Computed values

1. BaNdPt4 (space group F-43m): MACE-MPA-0 (machine-learned potential) longitudinal speed of sound in a polycrystal 3.510 km/s, transverse speed of sound in a polycrystal 1.655 km/s, elastic Debye temperature 201.6 K